Within PBEsol, Be migration by the interstitial mechanism in 4H-SiC (space group P63mc) (path: the lowest for long-range travel within one plane, charge +2) (remark: not checked against measurements) is found to have a minimum eigenvalue of ΔP_ij = P_ij(saddle) − ⟨P_ij(ground state)⟩, averaged over orientations, P being the elastic dipole tensor (positive for expansion) of -0.4 eV, an intermediate principal value of the saddle-point elastic dipole tensor relative to the orientation-averaged ground state (positive = expansive) of 2.3 eV and a highest principal value of the activation elastic dipole tensor (saddle point minus orientation-averaged ground state, positive for expansion) of 8.4 eV.